Computed values

1. Pt3Se4Te2 (P-3m1), +0.75% biaxial strain in the (0001) plane: PBE+D3(BJ) (remark: doubtful: the k-mesh, or the interpolation on it, may be too coarse) density of states within about 0.2 eV of the Fermi level 0.305 states/eV per atom